{"formula": "TaVO5", "sg": "P21/c", "case": "(10-1) surface, ending in O over O, O, V, V, O and TaO3, from the bulk band edges", "xc": "DFT-r2SCAN", "E_vac − E_CBM [eV]": 6.55}
{"formula": "La4As2O3S6", "sg": "No. 45", "xc": "DFT-r2SCAN", "computed smallest direct gap [eV]": 2.24}
{"formula": "CaZn2As2 (calcium zinc arsenide)", "sg": "No. 164", "case": "Zn-on-Ca antisite (ZnCa)", "xc": "DD-RSH-CAM", "charge-state transition level (-/0) referenced to the VBM [eV]": 0.83, "charge-state transition level (-/0) under the CBM [eV]": 0.53}
{"formula": "baddeleyite-type HfO2", "case": "La substitutional on Hf adjacent to a Mg substitutional on Hf (LaHf–MgHf)", "xc": "DFT-HSE06", "remark": "the host may rearrange around La_Hf–Mg_Hf(-1)", "magnetic moment (q = -1) [Bohr magnetons]": 0}
{"formula": "Ni4Pt", "sg": "I4/m", "case": "(101) surface, ending in Ni over Ni and Pt", "xc": "DFT-r2SCAN", "out-of-plane displacement of outer nickel atoms (positive away from the slab centre) [Å]": -0.20}
{"formula": "LaMnSi (lanthanum manganese silicide)", "sg": "No. 129", "case": "(001) surface, La termination above Si", "xc": "DFT-r2SCAN", "mean in-plane tensile surface stress [N/m]": 1.4}
{"formula": "GaAs", "sg": "F-43m", "case": "Pd migration by the interstitial mechanism, zinc-blende, charge 0", "xc": "DFT-HSE06", "ΔE_m for 3D migration [eV]": 0.07}
{"formula": "Ca-Sc-Rh compound CaSc4Rh5", "sg": "No. 123", "case": "(100) surface, 5 Rh termination above CaSc4", "xc": "DFT-r2SCAN", "work function [eV]": 4.08}